Computed values

MS1 run on CsRbLi2Br4 (Amm2) (remark: doubtful) finished: harmonic average of the effective mass of holes over crystal directions = 1.842 m_e
PET-OMat-S (machine-learned potential) run on tetragonal Co₂VTiSb₂ (P4̄m2) finished: V/N = 17 Å^3/atom
r2SCAN+rVV10 run on Hf2CdC (R-3m) finished: DOS near E_F (about ±0.2 eV) = 0.413 states/eV per atom
r2SCAN+D3(BJ) run on monoclinic MoVS₄ (Pm) finished: DOS near E_F (about ±0.2 eV) = 0.457 states/eV per atom